DFT results

| compound | case | method | remark | result |
|---|---|---|---|---|
| amorphous phase of In-Ga-Zn-O with 10:1:1 cation stoichiometry | O atom (of a hydroxyl; neighbours In at 2.12 Å (which has 5 O), Zn at 2.17 Å (4 O), In at 2.35 Å (6 O); H at 0.987 Å; 0.99 Å from the defect) at interstitial H (charge -1; as a hydroxyl; nearest metals In at 2.3 Å, Zn at 2.4 Å, In at 2.5 Å, In at 2.7 Å and In at 2.9 Å) | DFT (r2SCAN) | such values missed their lab check; a learned potential made the glass; it may ionize in a larger cell; metals trap two of the electrons, and in HSE06 such forms are almost never as stable as charge +1; includes a lasting rearrangement of the glass | nuclear quadrupole coupling constant C_Q of ¹⁷O -3.98 MHz; η$_Q$ 0.25 |
| amorphous phase of In-Ga-Zn-O with 3:2:1 cation stoichiometry | O atom (bonded to 2 In and 1 Zn at 1.88 to 2.06 Å), pristine, quenched model 7 | LAK on r2SCAN geometries | such values missed their lab check; a learned potential made the glass | nuclear quadrupole coupling constant C_Q of ¹⁷O 4.03 MHz |
| amorphous InGaZnO$_4$ cooled from the melt at 3 K/ps | O atom (bonded to 2 In, 1 Ga and 1 Zn; 3.57 Å from the defect) at an O vacancy with one H 2.9 Å away (charge -1; as H on metal; the missing O was bonded to 3 In; the metals nearest to the vacant site are In at 1.9 Å, In at 1.9 Å, In at 2.0 Å, Zn at 2.9 Å and Ga at 3.5 Å) | HSE06 on r2SCAN geometries | such values missed their lab check; a learned potential made the glass; metals trap two of the electrons, and in HSE06 such forms are almost never as stable as charge +1; includes a lasting rearrangement of the glass | nuclear quadrupole coupling constant C_Q of ¹⁷O -2.67 MHz |
| non-crystalline In-Zn oxide of metal composition In:Zn = 1:3 | O atom (bonded to 3 In and 1 Zn at 1.98 to 2.26 Å), pristine, quenched model 7 | r2SCAN with semicore states | such values missed their lab check; a learned potential made the glass; the sign means little, as η is near 1 | nuclear quadrupole coupling constant C_Q of ¹⁷O 2.26 MHz |
| non-crystalline In-Ga oxide of metal composition In:Ga = 1:2 | O atom (of a hydroxyl; neighbours Ga at 1.83 Å (which has 4 O), In at 2.19 Å (6 O); H at 0.974 Å; 0.97 Å from the defect) at interstitial H (charge -1; as a hydroxyl; nearest metals Ga at 2.5 Å, In at 2.7 Å, Ga at 2.8 Å, Ga at 3.0 Å and In at 3.1 Å) | LAK on r2SCAN geometries | such values missed their lab check; a learned potential made the glass; metals trap two of the electrons, and in HSE06 such forms are almost never as stable as charge +1; the sign means little, as η is near 1 | nuclear quadrupole coupling constant C_Q of ¹⁷O -6.81 MHz; η$_Q$ 0.82 |
| amorphous In-Ga-Zn oxide (In:Ga:Zn = 1:2:1) | O atom (bonded to 1 In and 2 Ga; 2.71 Å from the defect) at interstitial H (charge +1; as a hydroxyl; nearest metals Ga at 2.3 Å, Ga at 2.6 Å, In at 2.7 Å, Ga at 2.8 Å and In at 3.0 Å) | LAK on r2SCAN geometries | such values missed their lab check; a learned potential made the glass | nuclear quadrupole coupling constant C_Q of ¹⁷O 4.68 MHz |
| non-crystalline Ga-Zn oxide of metal composition Ga:Zn = 1:1 | O atom (bonded to 1 Ga and 2 Zn; 3.27 Å from the defect) at interstitial H (charge -1; as a hydroxyl; nearest metals Ga at 2.5 Å, Zn at 2.6 Å, Zn at 2.8 Å, Zn at 2.8 Å and Ga at 3.1 Å) | LAK on r2SCAN geometries | such values missed their lab check; a learned potential made the glass; metals trap two of the electrons; includes a lasting rearrangement of the glass | nuclear quadrupole coupling constant C_Q of ¹⁷O 4.11 MHz |
| amorphous phase of In-Ga-Zn-O with 1:3:2 cation stoichiometry | O atom (bonded to 1 In, 1 Ga and 2 Zn; 3.72 Å from the defect) at interstitial H (charge -1; as a hydroxyl; nearest metals Zn at 2.6 Å, Zn at 2.7 Å, Ga at 2.7 Å, In at 2.8 Å and Ga at 2.9 Å) | LAK on r2SCAN geometries | such values missed their lab check; a learned potential made the glass; metals trap two of the electrons, and in HSE06 such forms are almost never as stable as charge +1 | nuclear quadrupole coupling constant C_Q of ¹⁷O 4.10 MHz |
| amorphous phase of In-Ga-Zn-O with 2:3:1 cation stoichiometry | O atom (bonded to 3 Ga; 3.51 Å from the defect) at an O vacancy (charge 0; the missing O was bonded to 1 In and 2 Ga; nearest metals Ga at 1.5 Å, In at 1.9 Å, Ga at 2.4 Å, Ga at 3.3 Å and Ga at 3.7 Å) | DFT (r2SCAN) | such values missed their lab check; a learned potential made the glass | nuclear quadrupole coupling constant C_Q of ¹⁷O 5.13 MHz; η$_Q$ 0.52 |
| non-crystalline Ga-Zn oxide of metal composition Ga:Zn = 1:5 | O atom (bonded to 1 Ga and 3 Zn; 3.34 Å from the defect) at interstitial H (charge -1; as H on metal; nearest metals Zn at 1.7 Å, Zn at 1.8 Å, Zn at 2.9 Å, Zn at 3.0 Å and Ga at 3.1 Å) | HSE06 on r2SCAN geometries | such values missed their lab check; a learned potential made the glass; usually not the lowest form at this charge | nuclear quadrupole coupling constant C_Q of ¹⁷O -2.52 MHz |
| amorphous phase of In-Ga-Zn-O with 2:1:2 cation stoichiometry | O atom (bonded to 3 In and 1 Zn; 3.31 Å from the defect) at an O vacancy (charge +2; the missing O was bonded to 2 In, 1 Ga and 1 Zn; nearest metals Ga at 2.1 Å, Zn at 2.4 Å, In at 2.4 Å, In at 2.7 Å and Ga at 3.0 Å) | HSE06 on r2SCAN geometries | such values missed their lab check; a learned potential made the glass; includes a lasting rearrangement of the glass; the sign means little, as η is near 1 | nuclear quadrupole coupling constant C_Q of ¹⁷O 1.62 MHz |
| non-crystalline In-Zn oxide of metal composition In:Zn = 1:1 | O atom (bonded to 2 In and 2 Zn; 3.61 Å from the defect) at interstitial H (charge -1; as H on metal; nearest metals Zn at 1.6 Å, Zn at 1.7 Å, In at 3.3 Å, Zn at 3.5 Å and In at 3.6 Å) | HSE06 on r2SCAN geometries | such values missed their lab check; a learned potential made the glass; usually not the lowest form at this charge | nuclear quadrupole coupling constant C_Q of ¹⁷O -3.26 MHz |